Computed values

ScFe<sub>6</sub>Sn<sub>6</sub> (space group P6/mmm) was studied in r2SCAN meta-GGA, where its ρ equals 8.16 g/cm³, its energy above the convex hull of competing phases equals 51 meV per atom, its cohesive energy equals 4.03 eV per atom and its density of states at the Fermi level equals 0.45 per eV per atom.
KB<sub>2</sub>F<sub>7</sub> (space group Pca2<sub>1</sub>) was studied in r2SCAN meta-GGA, where its average volume per atom equals 14 Å^3/atom.
KTi4O8 (space group No. 87) was studied in r2SCAN meta-GGA, where its ρ equals 3.91 g/cm³, its energy above the convex hull of competing phases equals 3 meV per atom, its cohesive energy equals 6.45 eV per atom and its density of states at the Fermi level equals 0.33 per eV per atom.
BiGeOsO<sub>6</sub> (space group P312) was studied in r2SCAN meta-GGA, where its average volume per atom equals 13 Å^3/atom.
Y2MnH6 (space group No. 225) was studied in r2SCAN meta-GGA, where its magnetic moment per atom equals 0.1 μB/atom.
Within r2SCAN+rVV10, RbMgNbO<sub>4</sub> (space group P2<sub>1</sub>/m) is found to have a magnetic moment per atom of 0.0 μB/atom.
Hg<sub>11</sub>Ga<sub>4</sub>P<sub>4</sub>Cl<sub>16</sub> (space group C2/m) was studied in HSE06 hybrid DFT, where its theoretical direct gap E<sub>g</sub>^dir equals 3.04 eV.
LiY<sub>2</sub>F<sub>7</sub> (space group P4/mbm) was studied in DFT (PBE), where its theoretical direct gap E<sub>g</sub>^dir equals 6.89 eV.